Calculated properties

| compound | symmetry | functional | remark | result |
|---|---|---|---|---|
| monoclinic Pt₂SnS₂Se₄ | #5 | PET-OMat-S+D3(BJ) (machine-learned potential) | doubtful: it relaxed to a cell whose proportions differ from the given one's by over 8% | modulus of rigidity (Hill average) 20.24 GPa; Young's modulus (Voigt–Reuss–Hill average) 52.41 GPa; νH 0.295 |
| Ba4AuZn | P4/mmm | PET-OMat-S (machine-learned potential) | - | modulus of rigidity (Hill average) 8.98 GPa; Young's modulus (Voigt–Reuss–Hill average) 22.63 GPa; C11 33.98 GPa; C12 8.70 GPa; C13 7.90 GPa; C33 25.91 GPa |
| orthorhombic Al₆PAs₄Sb | #25 | PBEsol | - | modulus of rigidity (Hill average) 37.81 GPa; Young's modulus (Voigt–Reuss–Hill average) 96.27 GPa; νH 0.273; empirically estimated Vickers hardness 5.709 GPa; vL (polycrystal) 5.782 km/s |
| orthorhombic Mo₃Nb₂Ti | #38 | PET-MAD-S 1.6 (machine-learned potential) | - | modulus of rigidity (Hill average) 51.97 GPa; Young's modulus (Voigt–Reuss–Hill average) 140.0 GPa; νH 0.347; vL (polycrystal) 5.057 km/s; vt (polycrystal) 2.446 km/s; Debye temperature (elastic) 320.7 K |
| rhombohedral YRb₃Br₆ | #148 | PBEsol | - | modulus of rigidity (Hill average) 4.08 GPa; Young's modulus (Voigt–Reuss–Hill average) 11.00 GPa; C11 21.90 GPa; C12 12.30 GPa; C13 7.95 GPa |
| orthorhombic AuBa₂Sb | #38 | PET-OMat-S (machine-learned potential) | - | modulus of rigidity (Hill average) 11.91 GPa; Young's modulus (Voigt–Reuss–Hill average) 31.14 GPa; relative energy vs. the Fm-3m polymorph 53.64 meV atom⁻¹; νH 0.307; vL (polycrystal) 2.570 km/s; vt (polycrystal) 1.356 km/s |
| orthorhombic Sn₃Rh₂IrMn₃Ti₃ | #44 | PBEsol | - | modulus of rigidity (Hill average) 97.71 GPa; Young's modulus (Voigt–Reuss–Hill average) 253.6 GPa; maximum zone-centre phonon frequency ω_max of the modelled cell 271.6 cm^-1; alloy formation enthalpy from the F-43m parent compounds TiMnRhSn and TiMnIrSn -0.758 meV atom⁻¹; νH 0.298; vL (polycrystal) 5.785 km/s |
| VAu | Pmma | PET-MAD-S 1.6 (machine-learned potential) | - | modulus of rigidity (Hill average) 81.11 GPa; Young's modulus (Voigt–Reuss–Hill average) 213.0 GPa; νH 0.313; vL (polycrystal) 4.676 km/s; vt (polycrystal) 2.438 km/s; Debye temperature (elastic) 328.7 K |